- o-hafnium dioxide [#29], copper at an interstitial site (Cuᵢ), in the lowest form on its migration path: r2SCAN (remark: the supercell may bias an open shell's anisotropy; not checked against measurements) lowest principal value of the elastic dipole (positive if it expands the crystal) (charge +2, Fermi level at the valence band top) 10.7 eV, middle principal value of the elastic dipole (positive if it expands the crystal) (charge +2, Fermi level at the valence band top) 11.4 eV, highest principal value of the elastic dipole (positive if it expands the crystal) (charge +2, Fermi level at the valence band top) 23.1 eV